DFT results

KNaH2, (110) film, about 10 Å thick ({100} on the underlying cubic axes), with Tl for the outermost K by HSE06@PBE -> calculated band-gap energy 2.2 eV
CdHgSe2 (11-20) surface (space group No. 156), 8.7-Å-thick slab by HSE06 -> valence band maximum below the vacuum level 6.2 eV
Mn3Ge (space group No. 221), Si_Ge, 25% Si doping by PBEsol -> a 3.580 Å, mean distance between the dopant and its 12 nearest neighbours 2.514 Å, change in average atomic volume -1.139 %
PbGePBr (space group Pmn21), sheet, 2 layers by LDA -> CBM depth below vacuum 4.9 eV
C14 Laves phase LuOs2 by WC -> DOS near EF (about ±0.4 eV) 0.910 states/eV per atom
Sc9B3In2Sn (space group No. 164) by PBEsol -> V/N 20 Å³ per atom
palladium (Pd), Zn_Pd, 1-in-27 replacement by PBE -> ΔE_sub -1.5 eV
Mn2ZnAl (110) surface (space group No. 123), 7.7-Å-thick slab by PBEsol -> magnetization M 1.3 Bohr magnetons per atom
Al4As3P (space group P-43m) by GFN1-xTB (tight binding) -> V/N 22 Å³ per atom
K4ZnAs2 (11-20) surface (space group No. 166), 8.5-Å-thick slab by PBE0@PBE -> calculated band-gap energy 1.5 eV
ZrNbP (space group No. 62) by PBEsol -> DOS near EF (about ±0.4 eV) 0.431 states/eV per atom
Sc4Y3N7 (space group No. 12), V_Y⁰ (site 1 of 2), 42-atom host supercell, chemical potentials taken from the elemental phases by r2SCAN+rVV10 -> defect formation energy 9.2 eV